Calculations on Bi₂I₄O₁₃ in P2₁2₁2₁, No. 19 with r²SCAN+rVV10 yield a calculated band gap of 3.43 eV.
With DFT (r2SCAN), we obtain for ScCuAl in Amm2, No. 38 a spin polarisation of the current, negative for the minority spin of 0.00 %, a lowest plasma frequency of any direction of 2.41 eV, a highest plasma frequency of any direction of 3.17 eV, a resistivity times mean free path of 18.0 10⁻¹⁶ Ω m², a resistivity times mean free path, along the best axis of 14.7 10⁻¹⁶ Ω m² and a resistivity times mean free path, along the worst axis of 23.8 10⁻¹⁶ Ω m².